DFT results

## PbMg2Cl6 in P-31m, No. 162
r2SCAN+rVV10 shifted to the HSE06 gap results
ordinary refractive index at 589 nm: 1.89
RI at 589 nm (along c): 1.90

## KAgZnCl5 in C2/c
r2SCAN+rVV10 shifted to the HSE06 gap results
RI at 589 nm (along c): 0.14
refractive index nb at 589 nm: 1.84
RI (589 nm, ⊥ bc plane): 2.23

## CoCO3 in Cmcm, No. 63
r2SCAN+U shifted to the HSE06 gap results
refractive index for 589 nm light polarised parallel to the a-axis: 1.68
refractive index nb at 589 nm: 1.89
RI at 589 nm (along c): 1.87
expt.: CoCO3 (R-3c): refractive index 1.6 (at 589 nm, along c, 298 K); CoCO3 (calcite type, R-3c): refractive index 1.855 (at 589 nm, in the basal plane)

## Li5RuO5 in C2/m, No. 12
r2SCAN shifted to the HSE06 gap results
n(589 nm) at 5° from the a axis: 2.24
n(589 nm) nearly ⊥ ab: 2.29
refractive index nb at 589 nm: 2.60

## AgAuSe in Cmcm, No. 63
r2SCAN shifted to the HSE06 gap results
refractive index for 589 nm light polarised parallel to the a-axis: 3.34
refractive index nb at 589 nm: 3.45
RI at 589 nm (along c): 3.38

## KNaRuO4 in P21/m, No. 11
r2SCAN shifted to the HSE06 gap results
refractive index at 589 nm nearly normal to the ac plane: 1.90
principal refractive index at 589 nm (axis inclined 6° to c): 1.92
n(589 nm) nearly ⊥ bc: 2.01

## K2CaMnI6 in R-3, No. 148
r2SCAN+U+rVV10 shifted to the HSE06 gap results
ordinary refractive index at 589 nm: 1.99
RI at 589 nm (along c): 1.98

## Sr4Sb2O in P21/m, No. 11
r2SCAN+rVV10 shifted to the HSE06 gap results
n(589 nm) nearly ⊥ ab: 3.27
refractive index nb at 589 nm: 3.36
n(589 nm) at 8° from the a axis: 3.49

## C16H12N2O in P1
r2SCAN+rVV10 shifted to the HSE06 gap results
n(589 nm) at 56° from the a axis: 1.71
refractive index at 589 nm in a direction 25° from the b axis: 1.77
principal refractive index at 589 nm (axis inclined 26° to c): 2.00

## Th3N4 in R-3m, No. 166
r2SCAN shifted to the HSE06 gap results
ordinary refractive index at 589 nm: 2.92
RI at 589 nm (along c): 2.82

## C30H40CoN6 in P-1, No. 2
r2SCAN+rVV10 shifted to the HSE06 gap results
refractive index at 589 nm in a direction 48° from the b axis: 1.65
principal refractive index at 589 nm (axis inclined 41° to c): 1.69
n(589 nm) at 47° from the a axis: 1.82

## K2PbRh2O6 in C2/m, No. 12
r2SCAN shifted to the HSE06 gap results
index of refraction at 589 nm for light polarized perpendicular to the ab-plane: 2.04
refractive index for 589 nm light polarised parallel to the a-axis: 2.91
refractive index nb at 589 nm: 2.94